Computed values

Calculations on Gd3Cu4Ge4 (No. 71) with r²SCAN yield a n(Ge 4s) per atom summed over filled states of 1.4, a Ge 4s-band center vs. E_F (occupied states) of -8.85 eV, a n(Ge 4p) per atom summed over filled states of 3.2 and a Ge 4p-band center vs. E_F (occupied states) of -2.80 eV.
With r2SCAN+rVV10 shifted to the HSE06 gap, we obtain for PmInSnBr6 (No. 163) (remark: 4f levels left out) a direct absorption edge (α = 1 μm⁻¹) of 3.48 eV, a theoretical optical absorption onset relative to E_g of 0.18 eV, a direct absorption edge (α = 10 μm⁻¹) of 3.75 eV, an α_dir(589 nm) of 0.00 per μm and a limiting efficiency of a 0.5-micrometre-thick solar cell based on the direct absorption spectrum of 1.3 %.